formula  case  method  remark  result
Mo(NMe2)4 adsorbed on hydroxylated monoclinic ZrO2(-111), with 4.5 bridging OH per nm²  coverage 0.75 per nm², intact  r2SCAN+rVV10  a lower magnetic state wasn't used; at best metastable, as a reacted form is lower in r2SCAN+rVV10; a bond of the surface opens  d_min(Mo_ads-O_surf) 2.15 Å; d_min(N_ads-Zr_surf) 2.37 Å; d_min(H···N) for O-H···N hydrogen bonds donated by the surface 1.76 Å; largest-magnitude change in Mo-N bond length on adsorption (signed) 0.317 Å; largest-magnitude change in C-N bond length on adsorption (signed) 0.020 Å; largest-magnitude change in C-H bond length on adsorption (signed) -0.013 Å
MoO2Cl2 adsorbed on amorphous HfO2 with 6.7 OH per nm²  coverage 0.84 per nm², intact  r2SCAN+rVV10  one small patch, and a learned potential made the glass  d_min(Mo_ads-O_surf) 2.07 Å; d_min(O_ads-Hf_surf) 2.21 Å; minimum H-bond length, surface O-H···O (H···acceptor distance) 1.99 Å; largest-magnitude change in Mo-Cl bond length on adsorption (signed) 0.212 Å; largest-magnitude change in Mo-O bond length on adsorption (signed) 0.077 Å